Calculated properties

monoclinic NbO2 in P21/c, (11-1) slab / r2SCAN meta-GGA / E_vac − E_VBM: 3.81 eV
KTi2S4 in P21/m / r2SCAN meta-GGA / atomic volume: 23.1 Å^3/atom
trigonal Pt2Re in P-3m1, (0001) slab / r²SCAN+rVV10 / work function Φ: 5.06 eV
Ag2Hg2SiS5 in C2 / G0W0 with spin-orbit coupling / calculated Eg: 1.49 eV
Sr3Bi4O9 in P21/m / HSE06 hybrid DFT / calculated Eg: 3.30 eV
orthorhombic Cl2MoO2 in Cmc21 / r²SCAN+rVV10 / net spin moment: 0.00 μB per atom
cubic Ag4Br7ClZn2 in P-43m / r2SCAN meta-GGA / calculated Eg: 1.92 eV
tetragonal O2Ta2W3Zr2 in I4/mmm / r²SCAN+rVV10 / crystal density: 14.22 g/cm³ / formation energy with respect to competing phases: 173 meV atom⁻¹ / cohesive energy: 7.83 eV per atom / DOS at the Fermi level: 0.53 per eV per atom